Calculated properties

formula	space group	method	avg. Im ε_inter for λ from 800 to 2500 nm
HoAu3Al7	R-3c	r²SCAN	25
D022 hafnium trialuminide	-	r²SCAN	15
tetragonal ordered La₃In₀.₅Ga₀.₅	P4/mmm	r²SCAN	44
CrMn2CoN	P4/mmm	r²SCAN	22
monoclinic LaMg₃Sn₂	C2/m	r²SCAN	32
trigonal SrMgAl₂Ge₂	P-3m1	r²SCAN	21
tetragonal BaLaPt₂	P4/mmm	r²SCAN	9.3
tetragonal MnAu₇	I4/mmm	r²SCAN	22
rhombohedral Sr₂FeRhO₆	R-3	r2SCAN+U	2.2
Nb2Se3	P3m1	r2SCAN+rVV10	15
monoclinic NbNi₂TeSe₂	P2₁/m	r2SCAN+rVV10	14
rhombohedral CaAg₉Bi₂	R-3m	r²SCAN	52
ScZrZn2Ga2	P-3m1	r²SCAN	32
monoclinic YZrTe₃	C2/m	r2SCAN+rVV10	5.0
trigonal ordered Hf₂BiSb₀.₅P₀.₅	P-3m1	r²SCAN	35
monoclinic Ag₅Au₂Te₄	C2/m	r2SCAN+rVV10	7.0